ordered Cs0.5Rb0.5Ag3Te2 (C2/m, No. 12) was studied in HSE06, where its mean atomic volume equals 39.8 Å3/atom. SnErGe (Cmcm, No. 63) was studied in PBEsol, where its mean atomic volume equals 22.7 Å3/atom. AlCu2Eu (C2/m, No. 12) was studied in HSE06, where its mean atomic volume equals 21.1 Å3/atom. Within rVV10, CuAgS6 (C2/m, No. 12) is found to have a mean atomic volume of 21.7 Å3/atom. CdSr2PAs (Cmc21, No. 36) was studied in HSE06, where its mean atomic volume equals 28.1 Å3/atom. GaNa5Ge2 (P21/m, No. 11) was studied in PET-OMat-S (machine-learned potential), where its mean atomic volume equals 27.1 Å3/atom. ordered PbSnSe0.5Te0.75S0.75 (Pm, No. 6) was studied in PET-OMat-S (machine-learned potential), where its mean atomic volume equals 31.2 Å3/atom. Sn3AlZn4Ba2 (P-4m2, No. 115) was studied in r²SCAN, where its mean atomic volume equals 24.6 Å3/atom. Al3AuRh2Zr3 (P-62m, No. 189) was studied in PET-MAD-S 1.6 (machine-learned potential), where its mean atomic volume equals 17.6 Å3/atom. Within PBEsol, Nb3Sc2C4 (C2/m, No. 12) is found to have a mean atomic volume of 12.6 Å3/atom. Within HSE06, Co2WNbTa2 (Fmm2, No. 42) is found to have a mean atomic volume of 14.9 Å3/atom. AlAu3 (Fmmm, No. 69) was studied in optPBE-vdW, where its mean atomic volume equals 17.5 Å3/atom.